First-principles data

DFT-HSE06 predicts that HfCaNa₂Te₄ (#10) (at 6 GPa) has a frequency of the lowest Γ-point optical mode (negative values denote imaginary frequencies) of 48.69 cm⁻¹. DFT-PBEsol gives Zn₂Ca₂Sr (#65) a frequency of the lowest Γ-point optical mode (negative values denote imaginary frequencies) of 70.46 cm⁻¹. DFT-PBEsol predicts that ordered Ge₀.₂Si₀.₈ (#119) (at 1 GPa) has a frequency of the lowest Γ-point optical mode (negative values denote imaginary frequencies) of 81.13 cm⁻¹. DFT-HSE06 gives Si₅C₃Ge₂ (#119) a frequency of the lowest Γ-point optical mode (negative values denote imaginary frequencies) of 81.61 cm⁻¹. DFT-PBEsol gives ZnIrHfMg (#216) a frequency of the lowest Γ-point optical mode (negative values denote imaginary frequencies) of 102.9 cm⁻¹, an electron-phonon coupling parameter of 0.504 and an electron mean free path at 300 K of 4.030 nm. DFT-PBEsol predicts that ordered InP₀.₈Sb₀.₂ (#8) (+3% uniaxial strain along [100]) has a frequency of the lowest Γ-point optical mode (negative values denote imaginary frequencies) of 41.11 cm⁻¹. DFT-HSE06 gives MnPtNi2 (P4/mmm) a frequency of the lowest Γ-point optical mode (negative values denote imaginary frequencies) of 143.8 cm⁻¹. DFT-PBEsol predicts that Cu2In (Cmcm) (at 2 GPa) has a frequency of the lowest Γ-point optical mode (negative values denote imaginary frequencies) of 93.68 cm⁻¹. DFT-r2SCAN gives PbSi₅C₄Ge₂ (#156) a frequency of the lowest Γ-point optical mode (negative values denote imaginary frequencies) of 47.19 cm⁻¹. DFT-PBEsol gives GaNiV (#107) a frequency of the lowest Γ-point optical mode (negative values denote imaginary frequencies) of 184.5 cm⁻¹, a phonon-induced electrical resistivity parallel to the basal plane at 300 K of 24.32 uOhm cm, a c-axis resistivity due to electron-phonon scattering at 300 K of 17.72 uOhm cm, an electron-phonon coupling parameter of 0.342 and an electron mean free path at 300 K of 7.723 nm. MACE-MPA-0 (machine-learned potential) gives Sn₄Co (#68) a frequency of the lowest Γ-point optical mode (negative values denote imaginary frequencies) of 39.01 cm⁻¹. PET-OMAD-S (machine-learned potential) predicts that CuTiSc (#129) has a frequency of the lowest Γ-point optical mode (negative values denote imaginary frequencies) of 103.3 cm⁻¹. GAM predicts that Al₃Ni₂Nb (#123) has a frequency of the lowest Γ-point optical mode (negative values denote imaginary frequencies) of 138.5 cm⁻¹. MACE-MPA-0 (machine-learned potential) predicts that AlPtTiLi (#216) has a frequency of the lowest Γ-point optical mode (negative values denote imaginary frequencies) of 187.1 cm⁻¹. r2SCAN+D3(BJ) predicts that IO2F (Cc) (remark: doubtful: it relaxed to a cell whose proportions differ from the given one's by over 8%) has a frequency of the lowest Γ-point optical mode (negative values denote imaginary frequencies) of 90.50 cm⁻¹. DFT-r2SCAN predicts that TlAsSe₂ (#160) (on the lattice of TlAsTe2) has a frequency of the lowest Γ-point optical mode (negative values denote imaginary frequencies) of -86.58 cm⁻¹. DFT-PBEsol gives InAgSe2 (P2/m) a frequency of the lowest Γ-point optical mode (negative values denote imaginary frequencies) of 25.32 cm⁻¹. PET-MAD-S 1.6 (machine-learned potential) predicts that Li₂RbSbBr₆ (#148) (+1.6% biaxial strain in the (0001) plane) has a frequency of the lowest Γ-point optical mode (negative values denote imaginary frequencies) of 36.35 cm⁻¹. rev-vdW-DF2 gives delafossite CuLaO₂ (remark: doubtful: the differences between the cells may be largely numerical noise or rounding) a frequency of the lowest Γ-point optical mode (negative values denote imaginary frequencies) of 106.6 cm⁻¹. PET-MAD-S 1.6+D3(BJ) (machine-learned potential) predicts that La₂SeF₂Cl₂ (#166) (-1.2% uniaxial strain along [1-100]) has a frequency of the lowest Γ-point optical mode (negative values denote imaginary frequencies) of 53.04 cm⁻¹. rVV10 gives Hf₃S₃Se₂Te (#156) (+0.75% biaxial strain in the (0001) plane) a frequency of the lowest Γ-point optical mode (negative values denote imaginary frequencies) of 18.01 cm⁻¹. MACE-MPA-0 (machine-learned potential) predicts that RuYNaH₆ (#216) has a frequency of the lowest Γ-point optical mode (negative values denote imaginary frequencies) of 158.0 cm⁻¹. PET-OMAD-S (machine-learned potential) predicts that Ag2CdSnSe2Te2 (Fmm2) has a frequency of the lowest Γ-point optical mode (negative values denote imaginary frequencies) of 25.42 cm⁻¹. DFT (LDA) predicts that HfIrSb (F-43m) (on the lattice of TiIrSb) has a frequency of the lowest Γ-point optical mode (negative values denote imaginary frequencies) of 189.4 cm⁻¹.